Simulation summary

r2SCAN gives beta-silicon nitride (P6₃/m) (ε_[11̄00] = -3%, uniaxial) a minimum optical phonon frequency ω_min at the Γ point (imaginary modes negative) of 173.6 cm^-1.
SevenNet-l3i5+D3(BJ) (machine-learned potential) predicts that tetragonal barium titanate (P4mm) has a minimum optical phonon frequency ω_min at the Γ point (imaginary modes negative) of -127.6 cm^-1.
PBE gives NaNbS₂ (P6₃/mmc) a minimum optical phonon frequency ω_min at the Γ point (imaginary modes negative) of 51.81 cm^-1.
SevenNet-l3i5 (machine-learned potential) gives GeO₆WZn₂ (R3) a minimum optical phonon frequency ω_min at the Γ point (imaginary modes negative) of 51.90 cm^-1.
PBEsol predicts that NbO₆Pb₂Sc (Amm2) ((001) plane strained biaxially by -1%) has a minimum optical phonon frequency ω_min at the Γ point (imaginary modes negative) of 50.63 cm^-1, a direction-averaged optical dielectric constant of 6.320 and a directionally averaged long-wavelength refractive index of 2.514.
PBEsol gives NaMgAs (P4/nmm) a minimum optical phonon frequency ω_min at the Γ point (imaginary modes negative) of 83.15 cm^-1.
MACE-MPA-0 (machine-learned potential) predicts that HfNi₄Si₄Sr (C2/m) has a minimum optical phonon frequency ω_min at the Γ point (imaginary modes negative) of 76.40 cm^-1.
PET-OMat-S (machine-learned potential) predicts that Nb2Ru3 (R-3m) has a minimum optical phonon frequency ω_min at the Γ point (imaginary modes negative) of 17.39 cm^-1.
r2SCAN predicts that an ultrathin sheet of thallium iodide (TlI) (biaxial strain ε_∥ = +2%) has a minimum optical phonon frequency ω_min at the Γ point (imaginary modes negative) of 19.85 cm^-1.
LDA predicts that BeSiZr (P6₃/mmc) (-3% equibiaxial strain in (112̄0), other strain components zero) has a minimum optical phonon frequency ω_min at the Γ point (imaginary modes negative) of 203.7 cm^-1.
MEAM (force field) predicts that Co₃Cu₂ (Immm) has a minimum optical phonon frequency ω_min at the Γ point (imaginary modes negative) of 122.1 cm^-1.
PBEsol gives wurtzite copper hydride a minimum optical phonon frequency ω_min at the Γ point (imaginary modes negative) of 93.18 cm^-1.